{"compound": "thermal ALD of Mo on Mo(110) from Mo((CH3)3CN)2(N(CH3)2)2, then O3, then H2", "system": "doses: 10 Pa for 2 s then 100 Pa for 10 s then 100 Pa for 10 s, with 5 s purges", "method": "a mean-field microkinetic model on rev-vdW-DF2 (worse than guessing on published processes)", "remark": "this model missed its lab check; the model has no sink for the precursor's carbon, so any that stays limits growth; saturation is unsure, as dense layers rebuild the surface; no growth of Mo, with solid MoO2 favoured; that may be false, as this functional puts deposition too far uphill", "net areal density of Mo atoms added per cycle at 100 °C [atoms/nm²]": 0.00, "net areal density of Mo atoms added per cycle at 200 °C [atoms/nm²]": 0.00, "net areal density of Mo atoms added per cycle at 300 °C [atoms/nm²]": 0.00}
{"compound": "thermally activated (plasma-free) ALD of MoSi2 on tetragonal MoSi2(112) with Si termination, exposures in the order MoF5, SiH4, H2", "system": "doses: 10 Pa for 2 s then 100 Pa for 10 s then 100 Pa for 10 s, with 5 s purges", "method": "a mean-field microkinetic model on RPBE//rev-vdW-DF2 (worse than guessing on published processes)", "remark": "this model missed its lab check; growth from the precursor alone may be false; saturation is unsure, as dense layers rebuild the surface; no growth of MoSi2; that may be false, as this functional puts deposition too far uphill", "net areal density of Mo atoms added per cycle at 100 °C [atoms/nm²]": 0.00, "net areal density of Si atoms added per cycle at 100 °C [atoms/nm²]": 0.00, "net areal density of Mo atoms added per cycle at 300 °C [atoms/nm²]": 0.00, "net areal density of Si atoms added per cycle at 300 °C [atoms/nm²]": 0.00}
{"compound": "thermal ALD process for Mo3Si with Mo(CO)6 as the first precursor and SiH3Cl as the second reactant on Si-terminated Mo3Si(110)", "system": "doses: 10 Pa for 2 s then 100 Pa for 10 s, with 5 s purges", "method": "a mean-field microkinetic model on r²SCAN+rVV10//rev-vdW-DF2 (worse than guessing on published processes)", "remark": "this model missed its lab check; growth from the precursor alone may be false; the model has no sink for the precursor's carbon, so any that stays limits growth; no growth of Mo3Si; that may be false, as this functional puts deposition too far uphill", "net areal density of Mo atoms added per cycle at 400 °C [atoms/nm²]": 0.025, "net areal density of Si atoms added per cycle at 400 °C [atoms/nm²]": 0.051}